With DFT-r2SCAN, we obtain for LiMnSe2 (space group P3m1) a net magnetization of 1.00 μ_B/atom. Calculations on BaCaRh2H6 (space group P4mm) with DFT-r2SCAN yield a net magnetization of 0.00 μ_B/atom. With r2SCAN+rVV10, we obtain for Sc$_2$PbSe$_4$ (space group No. 62) a net magnetization of 0.00 μ_B/atom. With DFT-r2SCAN, we obtain for RbAlSi2O6 (space group Cc) a net magnetization of 0.00 μ_B/atom. Calculations on Rb2Ti3O7 (space group R-3m) with DFT-PBEsol yield a net magnetization of 0.00 μ_B/atom. With vdW-DF3-opt2, we obtain for AuPO$_3$ (space group No. 20) a net magnetization of 0.00 μ_B/atom. With DFT-r2SCAN, we obtain for NbS2 (space group R3m) (remark: the magnetic order is undecided) a net magnetization of 0.14 μ_B/atom. With r2SCAN+rVV10, we obtain for BiS$_2$ (space group No. 12) a net magnetization of 0.00 μ_B/atom.